{"formula": "Zr3NbFe4", "sg": "P4/mmm", "xc": "r2SCAN + spin-orbit coupling", "magnetocrystalline anisotropy constant [MJ/m³]": 0.078, "magneto-crystalline anisotropy energy E_MCA [meV per magnetic atom]": 0.015}